{"compound": "the reaction Si3H8* → SiH3SiH2SiH2* + H* on Si-terminated tetragonal MoSi2(112) precovered with 6.5 Br per nm²", "system": "1.24 nm² cell", "method": "rev-vdW-DF2", "remark": "this method missed its lab check on clean surfaces' barriers; the surface itself rearranges; the layer rearranges into a higher form than its reference, and a lower one may exist; the layer has a lower arrangement that the search missed", "ETS − E(separately adsorbed products) [eV]": 1.15}
{"compound": "CoCl2* dissociation into CoCl* and Cl* on Si-terminated CoSi2(111) with 6.3 preadsorbed I atoms per nm²", "system": "A = 1.12 nm²", "method": "optB88-vdW//rev-vdW-DF2", "remark": "the same calculation in rev-vdW-DF2 missed its lab check on clean surfaces' barriers; the layer has a lower arrangement that the search missed; the saddle has no imaginary mode on a rigid slab; counts from the reactant's rearranged layer; the top may be too high, as its layer is in a higher form than the reactant's", "ETS − E(separately adsorbed products) [eV]": 1.53, "Ea,app (from the gas-phase reactant) [eV]": -1.55, "coverage-induced shift of the transition-state energy from its clean-surface value, both relative to the gas phase [eV]": 1.56}
{"compound": "surface reaction N2H4(ads) + F(ads) → NH2NH(ads) + HF(ads) on Ir(211) bearing 12.8 preadsorbed F per nm²", "system": "A = 1.09 nm²", "method": "r2SCAN+rVV10//rev-vdW-DF2", "remark": "the same calculation in rev-vdW-DF2 missed its lab check on clean surfaces' barriers; the layer rearranges into a higher form than its reference, and a lower one may exist; an adsorbed state may be short-lived", "ETS − E(separately adsorbed products) [eV]": 0.61}
{"compound": "HCOOH* → CHOH* + O* on Cp-precovered Ru(0001) (1.3 Cp/nm²)", "system": "A = 1.59 nm²", "method": "rev-vdW-DF2", "remark": "this method missed its lab check on clean surfaces' barriers; an adsorbed state may be short-lived", "ETS − E(separately adsorbed products) [eV]": 1.38}